| Crystal | Symmetry | System | Method | Theoretical energy band gap [eV] |
|---|---|---|---|---|
| triclinic C4H4TlI3N2 | P-1 | at 2 GPa | rVV10 | 1.14 |
| monoclinic SnBiSbTe4 | P2_1/m | - | DFT-HSE06 | 0.67 |